First-principles data

r²SCAN run on CaNi4Ge6 (001) [I-42m], 8.7 Å thick layer finished: mean distance to the nearest neighbour = 2.395 Å, distance between the film's outermost nuclei = 8.149 Å, shortest distance between two atoms = 2.241 Å
GGA-PBEsol run on In2AlTe4 (101) [I-42m], 11.3 Å thick layer finished: mean distance to the nearest neighbour = 2.672 Å, distance between the film's outermost nuclei = 9.814 Å, shortest distance between two atoms = 2.550 Å
r²SCAN run on CaRhBi (100) [Pnma], 7.3 Å thick layer finished: mean distance to the nearest neighbour = 2.706 Å, distance between the film's outermost nuclei = 7.082 Å, shortest distance between two atoms = 2.625 Å
GGA-PBEsol run on NiYb, (010)-oriented slab, t ≈ 10 Å, outermost Ni atoms replaced with Ag finished: mean distance to the nearest neighbour = 2.655 Å, height between the outermost atoms = 8.323 Å, distance from a replaced site to the nearest atom of the rest of the film = 2.706 Å